Simulation summary

Crystal & Space group & Functional & Result \\
\hline
cubic OsRe3V4 & Im-3m & r²SCAN & phonon-limited resistivity at 300 K along the most conductive direction (r2SCAN) 15.75 μΩ·cm; maximum-to-minimum directional resistivity ratio from the r²SCAN functional 1.00; phonon-limited resistivity at 77 K from the Ziman formula (r2SCAN) 1.49 μΩ·cm; phonon-limited temperature coefficient of resistivity α (r2SCAN, 300 K) 0.396 % per K; electron transport lifetime τtr at 300 K (Drude model, r2SCAN) 15.3 fs; plasma energy ħω_p (r2SCAN) 4.50 eV \\
cubic Ir8Lu3MgSc4 & Pm-3m & r²SCAN & phonon-limited resistivity at 300 K along the most conductive direction (r2SCAN) 2.68 μΩ·cm; maximum-to-minimum directional resistivity ratio from the r²SCAN functional 1.00; phonon-limited resistivity at 77 K from the Ziman formula (r2SCAN) 0.46 μΩ·cm; phonon-limited temperature coefficient of resistivity α (r2SCAN, 300 K) 0.360 % per K; τ_Drude(300 K) 85.7 fs; plasma energy ħω_p (r2SCAN) 4.62 eV \\
HoVB4 & P6/mmm & r²SCAN & phonon-limited resistivity at 300 K along the most conductive direction (r2SCAN) 8.99 μΩ·cm; maximum-to-minimum directional resistivity ratio from the r²SCAN functional 2.46; phonon-limited resistivity at 77 K from the Ziman formula (r2SCAN) 0.62 μΩ·cm; phonon-limited temperature coefficient of resistivity α (r2SCAN, 300 K) 0.517 % per K; electron transport lifetime τtr at 300 K (Drude model, r2SCAN) 26.5 fs; plasma energy ħω_p (r2SCAN) 4.06 eV \\
orthorhombic LaO4Sc2 & Cmcm & r²SCAN & phonon-limited resistivity at 300 K along the most conductive direction (r2SCAN) 26.39 μΩ·cm; maximum-to-minimum directional resistivity ratio from the r²SCAN functional 5.77; phonon-limited resistivity at 77 K from the Ziman formula (r2SCAN) 4.75 μΩ·cm; phonon-limited temperature coefficient of resistivity α (r2SCAN, 300 K) 0.430 % per K; electron transport lifetime τtr at 300 K (Drude model, r2SCAN) 10.6 fs; plasma energy ħω_p (r2SCAN) 2.86 eV \\
Sc3ZrH4S2 & P3m1 & r²SCAN & phonon-limited resistivity at 300 K along the most conductive direction (r2SCAN) 20.45 μΩ·cm; maximum-to-minimum directional resistivity ratio from the r²SCAN functional 2.35; phonon-limited resistivity at 77 K from the Ziman formula (r2SCAN) 4.37 μΩ·cm; phonon-limited temperature coefficient of resistivity α (r2SCAN, 300 K) 0.390 % per K; electron transport lifetime τtr at 300 K (Drude model, r2SCAN) 11.3 fs; plasma energy ħω_p (r2SCAN) 3.61 eV \\
TaWB2 & I-4m2 & r²SCAN & phonon-limited resistivity at 300 K along the most conductive direction (r2SCAN) 13.89 μΩ·cm; maximum-to-minimum directional resistivity ratio from the r²SCAN functional 1.43; phonon-limited resistivity at 77 K from the Ziman formula (r2SCAN) 1.74 μΩ·cm; phonon-limited temperature coefficient of resistivity α (r2SCAN, 300 K) 0.420 % per K; electron transport lifetime τtr at 300 K (Drude model, r2SCAN) 12.1 fs; plasma energy ħω_p (r2SCAN) 5.13 eV \\
hexagonal B6HfTi2 & P6/mmm & r²SCAN & phonon-limited resistivity at 300 K along the most conductive direction (r2SCAN) 5.97 μΩ·cm; maximum-to-minimum directional resistivity ratio from the r²SCAN functional 1.49; phonon-limited resistivity at 77 K from the Ziman formula (r2SCAN) 0.29 μΩ·cm; relative temperature coefficient of the electron-phonon resistivity, d(ln ρ)/dT, at 300 K 0.538 % per K; electron transport lifetime τtr at 300 K (Drude model, r2SCAN) 47.6 fs; plasma energy ħω_p (r2SCAN) 3.92 eV \\
rhombohedral Be4C5Ti3 & R-3m & r²SCAN & phonon-limited resistivity at 300 K along the most conductive direction (r2SCAN) 13.21 μΩ·cm; maximum-to-minimum directional resistivity ratio from the r²SCAN functional 1.55; phonon-limited resistivity at 77 K from the Ziman formula (r2SCAN) 0.53 μΩ·cm; relative temperature coefficient of the electron-phonon resistivity, d(ln ρ)/dT, at 300 K 0.550 % per K; electron transport lifetime τtr at 300 K (Drude model, r2SCAN) 26.0 fs; plasma energy ħω_p (r2SCAN) 3.54 eV \\
rhombohedral ScV2MoC3H & R3m & r²SCAN & phonon-limited resistivity at 300 K along the most conductive direction (r2SCAN) 80.65 μΩ·cm; maximum-to-minimum directional resistivity ratio from the r²SCAN functional 1.25; phonon-limited resistivity at 77 K from the Ziman formula (r2SCAN) 6.13 μΩ·cm; phonon-limited temperature coefficient of resistivity α (r2SCAN, 300 K) 0.494 % per K; electron transport lifetime τtr at 300 K (Drude model, r2SCAN) 7.8 fs; plasma energy ħω_p (r2SCAN) 2.70 eV \\
orthorhombic Be4CuSc & Cmmm & r²SCAN & phonon-limited resistivity at 300 K along the most conductive direction (r2SCAN) 9.62 μΩ·cm; maximum-to-minimum directional resistivity ratio from the r²SCAN functional 1.27; phonon-limited resistivity at 77 K from the Ziman formula (r2SCAN) 0.80 μΩ·cm; phonon-limited temperature coefficient of resistivity α (r2SCAN, 300 K) 0.464 % per K; electron transport lifetime τtr at 300 K (Drude model, r2SCAN) 14.3 fs; plasma energy ħω_p (r2SCAN) 5.62 eV \\
hexagonal B6Nb2Sc & P6/mmm & r²SCAN & phonon-limited resistivity at 300 K along the most conductive direction (r2SCAN) 7.51 μΩ·cm; maximum-to-minimum directional resistivity ratio from the r²SCAN functional 1.18; phonon-limited resistivity at 77 K from the Ziman formula (r2SCAN) 0.51 μΩ·cm; phonon-limited temperature coefficient of resistivity α (r2SCAN, 300 K) 0.487 % per K; electron transport lifetime τtr at 300 K (Drude model, r2SCAN) 16.9 fs; plasma energy ħω_p (r2SCAN) 6.04 eV \\
orthorhombic ordered Ta0.2Nb0.8Cd & Amm2 & r²SCAN & phonon-limited resistivity at 300 K along the most conductive direction (r2SCAN) 29.54 μΩ·cm; maximum-to-minimum directional resistivity ratio from the r²SCAN functional 3.89; phonon-limited resistivity at 77 K from the Ziman formula (r2SCAN) 7.91 μΩ·cm; phonon-limited temperature coefficient of resistivity α (r2SCAN, 300 K) 0.351 % per K; electron transport lifetime τtr at 300 K (Drude model, r2SCAN) 5.6 fs; plasma energy ħω_p (r2SCAN) 4.53 eV \\
tetragonal Be3IrNi & I4mm & r²SCAN & phonon-limited resistivity at 300 K along the most conductive direction (r2SCAN) 10.21 μΩ·cm; maximum-to-minimum directional resistivity ratio from the r²SCAN functional 1.89; ρph(77 K) from Ziman's resistivity formula 1.55 μΩ·cm; phonon-limited temperature coefficient of resistivity α (r2SCAN, 300 K) 0.413 % per K; electron transport lifetime τtr at 300 K (Drude model, r2SCAN) 13.8 fs; plasma energy ħω_p (r2SCAN) 5.41 eV \\
CrB-type vanadium monoboride & Cmcm & r²SCAN & phonon-limited resistivity at 300 K along the most conductive direction (r2SCAN) 8.84 μΩ·cm; maximum-to-minimum directional resistivity ratio from the r²SCAN functional 1.52; phonon-limited resistivity at 77 K from the Ziman formula (r2SCAN) 0.36 μΩ·cm; relative temperature coefficient of the electron-phonon resistivity, d(ln ρ)/dT, at 300 K 0.494 % per K; electron transport lifetime τtr at 300 K (Drude model, r2SCAN) 28.2 fs; plasma energy ħω_p (r2SCAN) 4.15 eV \\
Pt4Zn3Ga & Pmmm & r²SCAN & phonon-limited resistivity at 300 K along the most conductive direction (r2SCAN) 3.81 μΩ·cm; maximum-to-minimum directional resistivity ratio from the r²SCAN functional 2.14; phonon-limited resistivity at 77 K from the Ziman formula (r2SCAN) 1.12 μΩ·cm; phonon-limited temperature coefficient of resistivity α (r2SCAN, 300 K) 0.345 % per K; electron transport lifetime τtr at 300 K (Drude model, r2SCAN) 18.8 fs; plasma energy ħω_p (r2SCAN) 6.94 eV \\
Sc3ZnAl7Ge & Cmcm & r²SCAN & phonon-limited resistivity at 300 K along the most conductive direction (r2SCAN) 14.66 μΩ·cm \\
hR6-calcium disilicide & - & r²SCAN & phonon-limited resistivity at 300 K along the most conductive direction (r2SCAN) 25.97 μΩ·cm; maximum-to-minimum directional resistivity ratio from the r²SCAN functional 1.10; phonon-limited resistivity at 77 K from the Ziman formula (r2SCAN) 2.79 μΩ·cm; phonon-limited temperature coefficient of resistivity α (r2SCAN, 300 K) 0.408 % per K; electron transport lifetime τtr at 300 K (Drude model, r2SCAN) 27.0 fs; plasma energy ħω_p (r2SCAN) 2.60 eV \\
tetragonal H2Li2Pd & I4/mmm & r²SCAN & phonon-limited resistivity at 300 K along the most conductive direction (r2SCAN) 7.42 μΩ·cm; maximum-to-minimum directional resistivity ratio from the r²SCAN functional 18.30; phonon-limited resistivity at 77 K from the Ziman formula (r2SCAN) 0.79 μΩ·cm; phonon-limited temperature coefficient of resistivity α (r2SCAN, 300 K) 0.559 % per K; electron transport lifetime τtr at 300 K (Drude model, r2SCAN) 42.7 fs; plasma energy ħω_p (r2SCAN) 3.25 eV \\
half-Heusler AuLiSb & - & r²SCAN & phonon-limited resistivity at 300 K along the most conductive direction (r2SCAN) 12.47 μΩ·cm; maximum-to-minimum directional resistivity ratio from the r²SCAN functional 1.00; phonon-limited resistivity at 77 K from the Ziman formula (r2SCAN) 2.35 μΩ·cm; phonon-limited temperature coefficient of resistivity α (r2SCAN, 300 K) 0.354 % per K; electron transport lifetime τtr at 300 K (Drude model, r2SCAN) 9.7 fs; plasma energy ħω_p (r2SCAN) 6.37 eV \\
ScHfN2 & Pmmn & r²SCAN & phonon-limited resistivity at 300 K along the most conductive direction (r2SCAN) 11.26 μΩ·cm \\
hexagonal Sc2SiTc3 & P63/mmc & r²SCAN & phonon-limited resistivity at 300 K along the most conductive direction (r2SCAN) 24.66 μΩ·cm; maximum-to-minimum directional resistivity ratio from the r²SCAN functional 1.32; phonon-limited resistivity at 77 K from the Ziman formula (r2SCAN) 3.30 μΩ·cm; phonon-limited temperature coefficient of resistivity α (r2SCAN, 300 K) 0.377 % per K; electron transport lifetime τtr at 300 K (Drude model, r2SCAN) 11.6 fs; plasma energy ħω_p (r2SCAN) 3.96 eV \\
hexagonal Al6Co2Ga3Sr & P6/mmm & r²SCAN & phonon-limited resistivity at 300 K along the most conductive direction (r2SCAN) 9.01 μΩ·cm; maximum-to-minimum directional resistivity ratio from the r²SCAN functional 2.09; phonon-limited resistivity at 77 K from the Ziman formula (r2SCAN) 1.77 μΩ·cm; phonon-limited temperature coefficient of resistivity α (r2SCAN, 300 K) 0.383 % per K; electron transport lifetime τtr at 300 K (Drude model, r2SCAN) 29.7 fs; plasma energy ħω_p (r2SCAN) 3.46 eV \\
hexagonal BeCTi & P63/mmc & r²SCAN & phonon-limited resistivity at 300 K along the most conductive direction (r2SCAN) 9.51 μΩ·cm; maximum-to-minimum directional resistivity ratio from the r²SCAN functional 1.23; ρph(77 K) from Ziman's resistivity formula 0.39 μΩ·cm; phonon-limited temperature coefficient of resistivity α (r2SCAN, 300 K) 0.491 % per K; electron transport lifetime τtr at 300 K (Drude model, r2SCAN) 35.4 fs; plasma energy ħω_p (r2SCAN) 3.69 eV \\
tetragonal ordered PtHg0.5Cd0.5 & I4/mmm & r²SCAN & phonon-limited resistivity at 300 K along the most conductive direction (r2SCAN) 3.18 μΩ·cm; maximum-to-minimum directional resistivity ratio from the r²SCAN functional 1.97; ρph(77 K) from Ziman's resistivity formula 1.03 μΩ·cm; phonon-limited temperature coefficient of resistivity α (r2SCAN, 300 K) 0.342 % per K; electron transport lifetime τtr at 300 K (Drude model, r2SCAN) 21.7 fs; plasma energy ħω_p (r2SCAN) 6.90 eV \\
ScMgAu2 & Fm-3m & r²SCAN & phonon-limited resistivity at 300 K along the most conductive direction (r2SCAN) 12.66 μΩ·cm; maximum-to-minimum directional resistivity ratio from the r²SCAN functional 1.00; phonon-limited resistivity at 77 K from the Ziman formula (r2SCAN) 2.73 μΩ·cm; phonon-limited temperature coefficient of resistivity α (r2SCAN, 300 K) 0.345 % per K; electron transport lifetime τtr at 300 K (Drude model, r2SCAN) 8.6 fs; plasma energy ħω_p (r2SCAN) 6.71 eV \\
orthorhombic CNTaW & Pmm2 & r²SCAN & phonon-limited resistivity at 300 K along the most conductive direction (r2SCAN) 22.81 μΩ·cm; maximum-to-minimum directional resistivity ratio from the r²SCAN functional 1.03; phonon-limited resistivity at 77 K from the Ziman formula (r2SCAN) 1.92 μΩ·cm; phonon-limited temperature coefficient of resistivity α (r2SCAN, 300 K) 0.495 % per K; electron transport lifetime τtr at 300 K (Drude model, r2SCAN) 66.2 fs; plasma energy ħω_p (r2SCAN) 1.79 eV \\
orthorhombic CsGe6Te6Ti6 & Fmmm & r²SCAN & phonon-limited resistivity at 300 K along the most conductive direction (r2SCAN) 16.80 μΩ·cm; maximum-to-minimum directional resistivity ratio from the r²SCAN functional 326.40; phonon-limited resistivity at 77 K from the Ziman formula (r2SCAN) 3.17 μΩ·cm; phonon-limited temperature coefficient of resistivity α (r2SCAN, 300 K) 0.378 % per K; electron transport lifetime τtr at 300 K (Drude model, r2SCAN) 25.3 fs; plasma energy ħω_p (r2SCAN) 2.75 eV \\
ScWC2 & R-3m & r²SCAN & phonon-limited resistivity at 300 K along the most conductive direction (r2SCAN) 67.83 μΩ·cm; maximum-to-minimum directional resistivity ratio from the r²SCAN functional 1.07; phonon-limited resistivity at 77 K from the Ziman formula (r2SCAN) 13.41 μΩ·cm; phonon-limited temperature coefficient of resistivity α (r2SCAN, 300 K) 0.383 % per K; electron transport lifetime τtr at 300 K (Drude model, r2SCAN) 2.5 fs; plasma energy ħω_p (r2SCAN) 5.22 eV \\
tetragonal Mg6Pd3Sn & P4/mmm & r²SCAN & phonon-limited resistivity at 300 K along the most conductive direction (r2SCAN) 8.42 μΩ·cm; maximum-to-minimum directional resistivity ratio from the r²SCAN functional 1.13; phonon-limited resistivity at 77 K from the Ziman formula (r2SCAN) 1.68 μΩ·cm; phonon-limited temperature coefficient of resistivity α (r2SCAN, 300 K) 0.352 % per K; electron transport lifetime τtr at 300 K (Drude model, r2SCAN) 12.8 fs; plasma energy ħω_p (r2SCAN) 6.62 eV \\
Rh2Zn3 & I4/mmm & r²SCAN & phonon-limited resistivity at 300 K along the most conductive direction (r2SCAN) 7.63 μΩ·cm; maximum-to-minimum directional resistivity ratio from the r²SCAN functional 1.32; phonon-limited resistivity at 77 K from the Ziman formula (r2SCAN) 1.53 μΩ·cm; phonon-limited temperature coefficient of resistivity α (r2SCAN, 300 K) 0.353 % per K; electron transport lifetime τtr at 300 K (Drude model, r2SCAN) 17.7 fs; plasma energy ħω_p (r2SCAN) 5.78 eV \\
rhombohedral BiC4Li4 & R-3m & r²SCAN & phonon-limited resistivity at 300 K along the most conductive direction (r2SCAN) 13.09 μΩ·cm; maximum-to-minimum directional resistivity ratio from the r²SCAN functional 125.21; phonon-limited resistivity at 77 K from the Ziman formula (r2SCAN) 1.84 μΩ·cm; phonon-limited temperature coefficient of resistivity α (r2SCAN, 300 K) 0.522 % per K; electron transport lifetime τtr at 300 K (Drude model, r2SCAN) 20.4 fs; plasma energy ħω_p (r2SCAN) 3.50 eV \\
CoMoTe4 & P63/mmc & r²SCAN & phonon-limited resistivity at 300 K along the most conductive direction (r2SCAN) 143.97 μΩ·cm; maximum-to-minimum directional resistivity ratio from the r²SCAN functional 9.90; phonon-limited resistivity at 77 K from the Ziman formula (r2SCAN) 43.92 μΩ·cm; phonon-limited temperature coefficient of resistivity α (r2SCAN, 300 K) 0.345 % per K; electron transport lifetime τtr at 300 K (Drude model, r2SCAN) 4.4 fs; plasma energy ħω_p (r2SCAN) 2.33 eV \\